Computed values

KNi9Ge4 [I4/mcm, #140]; r2SCAN meta-GGA; enthalpy of formation -0.17 eV atom⁻¹
Ba3Cu2ScInO5Te2 [Cmce, #64]; HSE06 hybrid DFT; enthalpy of formation -2.10 eV atom⁻¹
BaV2O6 (barium metavanadate) [Pmc21, #26]; r2SCAN meta-GGA; enthalpy of formation -2.81 eV atom⁻¹; vs experimental value: BaV2O6 (C222): formation enthalpy -2282 kJ/mol (298 K)
LaNi8P24 [Pm-3]; r2SCAN meta-GGA; enthalpy of formation -0.38 eV atom⁻¹
CuTl2Pb2 [P4bm, #100]; r2SCAN meta-GGA; enthalpy of formation 0.11 eV atom⁻¹
GaS (gallium(II) sulfide) [R-3m, #166]; r2SCAN meta-GGA; enthalpy of formation -0.77 eV atom⁻¹; vs experimental value: GaS (P63/mmc): formation enthalpy -50 kcal/mol (298 K)
TiPd8Zn7 [P4/mmm, #123]; r2SCAN meta-GGA; enthalpy of formation -0.58 eV atom⁻¹
Zr6Tc3Ni13Si7 [R3m, #160]; r2SCAN meta-GGA; enthalpy of formation -0.71 eV atom⁻¹
Ag23InBAs7S32 [P1]; r2SCANh; enthalpy of formation -0.20 eV atom⁻¹
Ni3Ga4Sb [R3m, #160]; r2SCAN meta-GGA; enthalpy of formation -0.31 eV atom⁻¹
CrZr31O15N33 [P1, #1]; r2SCAN meta-GGA; enthalpy of formation -2.30 eV atom⁻¹
Ni2CuSn [Fm-3m]; HSE06 hybrid DFT; enthalpy of formation -0.17 eV atom⁻¹
NbCu2Au15In2 [C2/m, #12]; HSE06 hybrid DFT; enthalpy of formation -0.08 eV atom⁻¹
Ni14Pd2B [I4/mmm]; r2SCAN meta-GGA; enthalpy of formation 0.04 eV atom⁻¹
LaIrC2 [P41, #76]; r2SCAN meta-GGA; enthalpy of formation -0.42 eV atom⁻¹
RbTa8B2Te8 [Pmn21, #31]; r2SCAN meta-GGA; enthalpy of formation -0.61 eV atom⁻¹
UO2Cl2·H2O [P21/m, #11], spin-unpolarized; r2SCAN+rVV10; enthalpy of formation -2.08 eV atom⁻¹; vs experimental value: UO2Cl2(H2O) (P21/m): formation enthalpy -381.8 kcal/mol (298 K)
Mg2Ti5ReN8 [Immm, #71]; r2SCAN meta-GGA; enthalpy of formation -1.50 eV atom⁻¹
CaIn2S4 (calcium indium sulfide) [Fddd, #70]; r2SCAN+rVV10; enthalpy of formation -1.23 eV atom⁻¹
LiBa3LaSi2N6 [Cc, #9]; r2SCANh; enthalpy of formation -1.18 eV atom⁻¹
PrNiGe2 [Cmcm, #63]; r2SCAN meta-GGA; enthalpy of formation -0.78 eV atom⁻¹
Hf8Tl2C7 [R-3m, #166]; r2SCAN+rVV10; enthalpy of formation -0.93 eV atom⁻¹
Ni2TlPb2Bi4 [Pmn21, #31]; r2SCAN meta-GGA; enthalpy of formation 0.01 eV atom⁻¹
ScZr2VN4 [I4/mmm, #139]; r2SCAN meta-GGA; enthalpy of formation -1.84 eV atom⁻¹